Computed values

compound, system, theory, remark, "free energy of reaction (each gas at 1 bar, with the by-product removed to the gas, 25 °C) [eV]", "free energy of reaction (each gas at 1 bar, with the by-product removed to the gas, 400 °C) [eV]", "free energy of reaction (each gas at 1 bar, with the by-product removed to the gas, 900 °C) [eV]"
"hydrogenated amorphous silicon carbonitride (a-SiCN:H, 39 at.% H, Si36N22C28H54 cell)", "reaction Si-H + H2 → Si-H + H2 of one molecule with one Si-H bond, reaction at Si having 1 Si–H, 1 Si–N and 2 Si–C bonds, cleaving a representative 1.49 Å bond to H that is coordinated to 1 Si", r2SCAN+rVV10, "this method missed its lab check on reaction energies; the glass is a bond-switching model; an exchange, so it measures only a rearrangement of the glass", 0.00, 0.00, 0.00